DFT results

surface reaction CH3CNC(ads) + O(ads) → CH2CNC(ads) + OH(ads) on Ru(10-15); harmonic transition-state theory on RPBE//rev-vdW-DF2; log10 of the site-normalized forward rate constant in s⁻¹ at unit coverages, 200 °C -4.3; log10 of the site-normalized forward rate constant in s⁻¹ at unit coverages, 300 °C -1.3; log10 of the site-normalized forward rate constant in s⁻¹ at unit coverages, 400 °C 0.8; log10 of the site-normalized backward rate constant in s⁻¹ at unit coverages, 300 °C 2.7
MoO(OH)* → MoO* + OH* on Mo(321); harmonic transition-state theory on RPBE//rev-vdW-DF2; decadic logarithm of the forward rate coefficient in s⁻¹ at 200 °C 6.9; decadic logarithm of the forward rate coefficient in s⁻¹ at 300 °C 8.0; decadic logarithm of the forward rate coefficient in s⁻¹ at 400 °C 8.7; log10 of the site-normalized backward rate constant in s⁻¹ at unit coverages, 300 °C 2.7